| Crystal | Space group | Theory | Remark | ΔHf [eV/atom] |
|---|---|---|---|---|
| GeP2O6F2 | P-3 | PBEsol+D3 | doubtful: it includes the strain energy of another functional's geometry | -2.2 |